When the gas-phase oxidative-addition pathway from Ru(CO)$_{4}$ + H$_{2}$O to RuH(OH)(CO)$_{4}$ is calculated with r2SCAN-D4//ωB97X-D3(BJ) (remark: the same calculation in ωB97M-V missed its lab check on activation energies), the enthalpic barrier at 298 K from infinitely separated reactants along the singlet reaction path is 63.9 kJ/mol.
We ran ωB97M(2)//PBE0-D3(BJ) on the gas-phase reaction SiCl3OC(CH3)(CHC(CH3)(O)) → CH3CCC(CH3)O + SiCl3OH (remark: the same calculation in ωB97M-V missed its lab check on main-group barriers) and found that its transition-state enthalpy relative to reactants at 298 K, one step is 311.1 kJ/mol.
We ran r2SCAN-D4//ωB97X-D3(BJ) on the gas-phase reaction CH3C(O)OH + Si(OH)3(Si(OH)3) → SiH(OH)3 + Si(OH)3(OC(O)(CH3)) (second reactant: a molecular model of an oxygen vacancy, which is an Si-Si bond; surface modeled: silica) (remark: not checked against measurements) and found that its enthalpic barrier at 298 K from infinitely separated reactants along the singlet reaction path is 87.5 kJ/mol.
We ran ωB97M(2)//PBE0-D3(BJ) on the gas-phase reaction ZrCl4 + H2S → ZrCl3(SH) + HCl (remark: not checked against measurements; the barrier from the reactants' complex may be much higher) and found that its ΔH^‡ at 298 K for one step, referenced to isolated reactants is 65.7 kJ/mol.
When the gas-phase reaction Sn(nPr)4 → SnH(nPr)3 + propene is calculated with PBE0-D3(BJ) (remark: not checked against measurements), the H$_{TS}$ − H$_{reactants}$ at 298 K, single step is 292.0 kJ/mol and the activation entropy ΔS‡ at T = 298 K and p = 1 bar for a single step is 8 J/(mol K).
We ran PBE0-D3(BJ)//ωB97X-D3(BJ) on the formation of AlH(CH$_{2}$)(CH$_{3}$) and H$_{2}$ from AlH(CH$_{3}$)$_{2}$ and a free H atom via gas-phase abstraction (remark: the same calculation in ωB97M-V missed its lab check on activation energies) and found that its enthalpy of activation at 298 K (doublet pathway, from separated reactants) is 16.3 kJ/mol.
We ran r2SCAN-D4//PBE0-D3(BJ) on the gas-phase reaction AlH2(OH) → AlH + H2O (remark: not checked against measurements) and found that its H$_{TS}$ − H$_{reactants}$ at 298 K, single step is 294.0 kJ/mol.
When the gas-phase reaction SiCl3(NHEt) → SiHCl3 + HN=CHMe is calculated with PBE0-D3(BJ) (remark: not checked against measurements), the H$_{TS}$ − H$_{reactants}$ at 298 K, single step is 286.7 kJ/mol and the activation entropy ΔS‡ at T = 298 K and p = 1 bar for a single step is -10 J/(mol K).
When the protonolysis reaction TaF$_{5}$(g) + H$_{2}$O$_{2}$(g) → Ta(OOH)F$_{4}$(g) + HF(g) is calculated with PBE0-D3(BJ)//ωB97X-D3(BJ) (remark: the same calculation in ωB97M-V missed its lab check on activation energies; the saddle lies below the separated products), the enthalpic barrier at 298 K from infinitely separated reactants along the singlet reaction path is 14.0 kJ/mol.
We ran PBE0-D3(BJ) on the gas-phase reaction Ru(EtCp)2 + H2O → Ru(EtCp)(OH) + EtCpH (remark: not checked against measurements; the saddle lies below the separated products; the barrier from the reactants' complex may be much higher) and found that its ΔH^‡ at 298 K for one step, referenced to isolated reactants is 195.8 kJ/mol and its entropy of activation at 298 K and 1 bar (elementary step, from separated reactants) is -138 J/(mol K).
When the gas-phase reaction SnH3(NMe2) → SnH4 + MeN=CH2 is calculated with ωB97M(2)//PBE0-D3(BJ) (remark: not checked against measurements), the H$_{TS}$ − H$_{reactants}$ at 298 K, single step is 268.4 kJ/mol.
When the gas-phase reaction P(NEt2)3 → PH(NEt2)2 + EtN=CHMe is calculated with PBE0-D3(BJ) (remark: not checked against measurements), the H$_{TS}$ − H$_{reactants}$ at 298 K, single step is 243.9 kJ/mol and the activation entropy ΔS‡ at T = 298 K and p = 1 bar for a single step is 2 J/(mol K).
We ran ωB97M(2)//ωB97M-V on the gas-phase reaction Cu(OiPr) → Cu(OH) + propene (remark: not checked against measurements) and found that its H$_{TS}$ − H$_{reactants}$ at 298 K, single step is 234.7 kJ/mol.
When the gas-phase reaction Hf(CH3O)(MeCp)2(CH3) + C6H5OH → Hf(OC6H5)(MeCp)2(CH3) + CH3OH (second reactant: a molecular model of a phenolic hydroxyl; surface modeled: an oxidised carbon mask, or a resist) is calculated with PBE0-D3(BJ)//ωB97X-D3(BJ) (remark: not checked against measurements), the enthalpic barrier at 298 K from infinitely separated reactants along the singlet reaction path is -8.9 kJ/mol.
When the gas-phase oxidative addition WCp2 + SiH2Cl2 → WH(SiHCl2)Cp2 is calculated with PW6B95-D3(BJ)//ωB97X-D3(BJ) (remark: the same calculation in ωB97M-V missed its lab check on activation energies; spin-contaminated; strong spin-orbit coupling is left out), the enthalpic barrier at 298 K from infinitely separated reactants along the singlet reaction path is 3.7 kJ/mol.
When the gas-phase reaction SiCl(CH3)3 + Si(OH)(CH3)(OSiH3)2 → Si(CH3)(OSiH3)2(OSi(CH3)3) + HCl (second reactant: a molecular model of a silanol beside a methyl; surface modeled: a low-k organosilicate) is calculated with PW6B95-D3(BJ)//ωB97X-D3(BJ) (remark: not checked against measurements), the enthalpic barrier at 298 K from infinitely separated reactants along the singlet reaction path is 91.6 kJ/mol.
When the gas-phase silylation SiH(CH3)3 + Si2H6 → CH3SiH(CH3)SiH3 + SiH3CH3 is calculated with ωB97M-V//ωB97X-D3(BJ) (remark: not checked against measurements), the enthalpic barrier at 298 K from infinitely separated reactants along the singlet reaction path is 344.2 kJ/mol.
We ran ωB97M-V//PBE0-D3(BJ) on the gas-phase reaction CrO2(OiPr)2 → CrO2H(OiPr) + Me2CO (remark: not checked against measurements) and found that its H$_{TS}$ − H$_{reactants}$ at 298 K, single step is 179.4 kJ/mol, its single-step barrier height in Gibbs free energy at 298 K and 1 bar is 177 kJ/mol, its single-step barrier height in Gibbs free energy at 500 K and 1 bar is 175 kJ/mol and its single-step barrier height in Gibbs free energy at 700 K and 1 bar is 174 kJ/mol.
We ran PBE0-D3(BJ)//ωB97X-D3(BJ) on the protonolysis reaction GeH$_{4}$(g) + HCl(g) → GeH$_{3}$Cl(g) + H$_{2}$(g) (remark: the same calculation in ωB97M-V missed its lab check on activation energies) and found that its enthalpic barrier at 298 K from infinitely separated reactants along the singlet reaction path is 153.7 kJ/mol.
We ran ωB97M(2)//PBE0-D3(BJ) on the gas-phase reaction InMe3 + H2S → InMe2(SH) + CH4 (remark: not checked against measurements; the barrier from the reactants' complex may be much higher) and found that its ΔH^‡ at 298 K for one step, referenced to isolated reactants is 43.3 kJ/mol.
We ran PW6B95-D3(BJ)//ωB97X-D3(BJ) on the gas-phase reaction of IrF$_{6}$ with (CH$_{3}$)$_{3}$CNH$_{2}$ to form Ir((CH$_{3}$)$_{3}$CNH)F$_{5}$ by proton transfer and HF elimination (remark: the same calculation in ωB97M-V missed its lab check on activation energies; strong spin-orbit coupling is left out) and found that its transition-state enthalpy relative to the free reactants at 298 K for the quartet pathway is 42.5 kJ/mol.
We ran PBE0-D3(BJ) on the gas-phase reaction HfMe4 + NH3 → HfMe3(NH2) + CH4 (remark: not checked against measurements; the barrier from the reactants' complex may be much higher) and found that its ΔH^‡ at 298 K for one step, referenced to isolated reactants is 26.7 kJ/mol and its entropy of activation at 298 K and 1 bar (elementary step, from separated reactants) is -143 J/(mol K).
We ran r2SCAN-D4//ωB97X-D3(BJ) on the gas-phase reaction HCl + Si(OSiH3)3 → H + SiCl(OSiH3)3 (second reactant: a molecular model of an E′ centre, which is a threefold Si with an unpaired electron; surface modeled: silica) (remark: not checked against measurements) and found that its enthalpy of activation at 298 K (doublet pathway, from separated reactants) is 16.0 kJ/mol.
We ran r2SCAN-D4//ωB97X-D3(BJ) on the gas-phase protolysis WH2Cp2 + N2H4 → WH2(NH2NH)Cp + CpH (remark: the same calculation in ωB97M-V missed its lab check on activation energies) and found that its enthalpic barrier at 298 K from infinitely separated reactants along the singlet reaction path is 125.8 kJ/mol.